Computed values

Calculations on a (110) slab of ZnSb2 (Pna21, No. 33) with r2SCAN+rVV10 yield a surface formation energy of 0.54 J m⁻². Calculations on Cr2TiV2O10 (P21/c, No. 14) with r2SCAN+U yield a volumetric mass density of 4.10 g/cm^3 and an energy relative to the most stable decomposition products of 23 meV per atom. With r²SCAN, we obtain for HfVP (Pnma, No. 62) an average volume per atom of 14.8 Å^3/atom. Calculations on Mg4FeO5 (I4/m) with r2SCAN+U yield a net spin moment of 0.00 μ_B/atom. Calculations on YRh3Ga2 (Imma, No. 74) with phonons alone in r2SCAN, at 300 K yield an electronic mean free path ℓ at room temperature calculated with r²SCAN of 6.3 nm. With HSE06+D3, we obtain for BeSnSb2 (I-42d, No. 122) a theoretical band gap of 0.47 eV. With Boltzmann equation in PET-MAD, on a structure that the potential relaxed and DFT didn't, we obtain for Li3TaTe4 (P-43m, No. 215) (temperature: 300) a mean frequency-normalised phonon linewidth at room temperature from MLIP-based Boltzmann transport of 12.07 %. Calculations on a (20-1) slab of Ba2Te7O16 (C2, No. 5) with r²SCAN yield a surface formation energy of 0.25 J m⁻². Calculations on WO3 (P6) (temperature: 300) with Boltzmann equation in r2SCAN yield an orientation-averaged phonon thermal conductivity at room temperature from r²SCAN Boltzmann transport calculations of 4.85 W/m·K, a 300 K lattice thermal conductivity (LTC) in the lowest-κ direction from r2SCAN Boltzmann transport calculations of 2.72 W/m·K, a κL anisotropy (max/min) at room temperature from the r²SCAN phonon BTE of 3.35, a mean fractional phonon linewidth at room temperature from r²SCAN Boltzmann transport calculations of 1.98 % and a ratio of coherence conductivity κc to total lattice thermal conductivity κL at room temperature (BTE with the r2SCAN functional) of 16.51 %. Calculations on RbK3Hg4Sb4Te10Se2 (P1, No. 1) with G0W0 with spin-orbit coupling yield a theoretical band gap of 1.86 eV. With HSE, we obtain for CdZnHf2N4 (R3m) a theoretical Eg^dir of 2.83 eV. Calculations on Ca2Al3 (Cmcm) with r2SCAN+rVV10 yield a net spin moment of 0.00 μ_B/atom.